Computed values

We ran PET-OMat-S (machine-learned potential) on rhombohedral Sc₃InN₄ (#166) (+3.6% uniaxial deformation along [11̄00], cell otherwise fixed) and found that its strain energy is 16.53 meV atom⁻¹ and its uniaxial stress σ (positive in tension) is 12.12 GPa. When orthorhombic SnSi₃ (#42) (shear strain of +5.4% between the [100] and [001] directions) is calculated with DFT-PBEsol, the strain energy is 8.459 meV atom⁻¹ and the τ_shear is 2.032 GPa. When AlH3 (Pnnm) (+2% uniaxial strain along [100], other dimensions held) is calculated with vdW-DF, the strain energy is 1.094 meV atom⁻¹ and the uniaxial stress σ (positive in tension) is 1.698 GPa. When Heusler FeCo₂In (+1% uniaxial deformation along [111]) is calculated with PET-OMat-S (machine-learned potential), the strain energy is 0.888 meV atom⁻¹ and the uniaxial stress σ (positive in tension) is 2.095 GPa. When NiAgIn (P3m1) (+2% uniaxial strain along [1-100]) is calculated with CHGNet 0.3.0 (machine-learned potential), the strain energy is -1.024 meV atom⁻¹ and the uniaxial stress σ (positive in tension) is -0.998 GPa. We ran MACE-MPA-0 (machine-learned potential) on A-type praseodymium(III) oxide (#164) (under biaxial strain of -2% in the (101̄0) plane) and found that its strain energy is 4.986 meV atom⁻¹ and its average in-plane stress (tensile positive) is -2.514 GPa. When hexagonal Zr₅Sn₃Se (#193) (under biaxial strain of +0.8% in the (0001) plane) is calculated with PET-OMAD-S (machine-learned potential), the strain energy is 1.996 meV atom⁻¹ and the average in-plane stress (tensile positive) is 1.883 GPa. We ran MACE-MPA-0 (machine-learned potential) on rhombohedral Li₇TaO₆ (#146) (-1.5% uniaxial deformation along [0001], cell otherwise fixed) and found that its strain energy is 1.220 meV atom⁻¹ and its uniaxial stress σ (positive in tension) is -2.750 GPa.